{"compound": "AlInO3", "space_group": "P63/mmc", "system": "fluorine-on-oxygen substitution (FO) (4-fold site), 1 in every 18 substituted", "method": "DFT (PBEsol)", "substitution energy E_sub [eV]": 0.88}
{"compound": "Ga2NP", "space_group": "R3m", "method": "SevenNet-l3i5 (machine-learned potential)", "average volume per atom [Å^3/atom]": 16.3}
{"compound": "Ga2In2As3Sb", "space_group": "Pm", "method": "DFT (PBEsol)", "Ga–neighbour distance averaged over the 4 closest atoms [Å]": 2.519}
{"compound": "AlGa2NAs2", "space_group": "I-4m2", "method": "DFT-LDA", "calculated energy separation between the highest filled and lowest empty states [eV]": 0.000}
{"compound": "NiTiGeSi", "space_group": "Pmn21", "system": "(100) slab, 3.9 Å thick", "method": "RPBE", "remark": "doubtful: it includes the strain energy of another functional's geometry", "surface energy per unit area [J m-2]": 1.01}
{"compound": "GeO2", "space_group": "I41/amd", "system": "(001) surface, 11.4 Å film", "method": "PBE+D3", "surface energy per unit area [J m-2]": 1.96}
{"compound": "RuGeO4", "space_group": "Cmmm", "system": "(010) slab, 6.3 Å thick", "method": "DFT (r2SCAN)", "workfunction [eV]": 6.34}
{"compound": "cubic BAs", "space_group": "F-43m", "system": "(110) surface, 15.3 Å film", "method": "DFT-LDA", "remark": "doubtful: it includes the strain energy of another functional's geometry", "surface energy per unit area [J m-2]": 1.83}
{"compound": "GaInTe2", "space_group": "P63mc", "method": "r2SCAN+D3(BJ)-ATM", "harmonic mean of the directional hole effective masses [mₑ]": 0.203}
{"compound": "Al2PAs", "space_group": "P-4m2", "system": "neutral arsenic vacancy (VAs), relative to the pure elements, supercell of 32 atoms", "method": "PET-OMat-S+D3(BJ) (machine-learned potential)", "defect formation enthalpy ΔH_f [eV]": 3.63}
{"compound": "BiSb3S3Te3", "space_group": "Cm", "system": "two-dimensional structure, 2 layers thick", "method": "PBE+D3(BJ)", "remark": "doubtful", "VBM depth below vacuum [eV]": 5.81}
{"compound": "ZrHfN2", "space_group": "I41/amd", "system": "(001) slab, 6.8 Å thick", "method": "DFT (r2SCAN)", "calculated energy gap [eV]": 0.00}
{"compound": "CuPt-ordered Ga2PAs", "space_group": "R3m", "system": "(11-20) surface, 5.9 Å film", "method": "WC", "surface energy per unit area [J m-2]": 0.80}
{"compound": "AlTaO4", "space_group": "Cmmm", "system": "W substituting for Ta, 1 in 4", "method": "HSE06@PBE", "calculated maximum gap around the Fermi energy [eV]": 1.843, "calculated energy separation between the highest filled and lowest empty states [eV]": 1.274, "net spin magnetic moment per cell [μ_B]": 1, "highest spin magnetic moment among all atomic sites [μ_B]": 0.521}
{"compound": "MoWSO3", "system": "two-dimensional structure", "method": "DFT (PBEsol)", "remark": "doubtful", "VBM depth below vacuum [eV]": 5.18}
{"compound": "InPb", "space_group": "R-3m", "system": "(11-20) surface, 10.5 Å film", "method": "RPBE", "remark": "doubtful: it includes the strain energy of another functional's geometry", "surface energy per unit area [J m-2]": 0.29}
{"compound": "orthorhombic perovskite strontium zirconate", "space_group": "Pnma", "method": "HSE06@PBE", "calculated energy gap [eV]": 5.65}
{"compound": "In2PSb", "space_group": "Cm", "method": "PET-MAD-S 1.6 (machine-learned potential)", "arithmetic mean of the Voigt and Reuss shear moduli [GPa]": 24.98, "polycrystalline Young's modulus (Hill) [GPa]": 64.68, "Poisson's ratio (Hill)": 0.295, "theoretical Vickers hardness (H_v, empirical model) [GPa]": 3.771, "longitudinal wave speed c_L in a polycrystal [km/s]": 4.026, "v_t (polycrystal) [km/s]": 2.171}
{"compound": "TiGeSi", "space_group": "C2/c", "system": "(001) slab, 4.3 Å thick", "method": "DFT (PBE)", "workfunction [eV]": 3.91}
{"compound": "Al2NiRu", "space_group": "P4/mmm", "method": "DFT (PBEsol)", "electronic density of states near the Fermi level (within about 0.4 eV) [states/eV per atom]": 0.367}
{"compound": "anti-CdCl2-type cesium oxide", "space_group": "R-3m", "system": "(11-20) slab, 6.2 Å thick", "method": "DFT (PBEsol)", "VBM depth below vacuum [eV]": 2.41}
{"compound": "W", "system": "(001) film, about 14 Å thick", "method": "DFT (PBEsol)", "electronic density of states near the Fermi level (within about 0.2 eV) [states/eV per atom]": 0.717}
{"compound": "IrCo2CuAl4", "space_group": "R-3m", "method": "DFT (r2SCAN)", "remark": "doubtful", "electronic density of states near the Fermi level (within about 0.4 eV) [states/eV per atom]": 0.460}
{"compound": "ZnMgO2", "space_group": "P3m1", "method": "DFT (PBE)", "average volume per atom [Å^3/atom]": 12.2}